First-principles data

With CCSD(T)//ωB97X-D3(BJ), we obtain for the gas-phase dissociation GaMePh → GaPh + CH3 (remark: not checked against measurements) a ΔE_diss(0 K) of 1.38 eV. Calculations on the gas-phase dissociation AsMe2(OtBu) → AsMe2 + OtBu with PBE0-D3(BJ)//ωB97X-D3(BJ) (remark: not checked against measurements) yield a ΔE_diss(0 K) of 2.97 eV.